Computed values

## tetragonal Ir2HfMg (space group P4/mmm, No. 123)
PET-MAD-S 1.6 (machine-learned potential) results
remark: without LO-TO splitting
ω_max(Γ): 338 cm^-1

## orthorhombic Pb3SeTe2 (space group Pmmn, No. 59)
HSE06 hybrid DFT results
calculated band-gap energy: 1.0 eV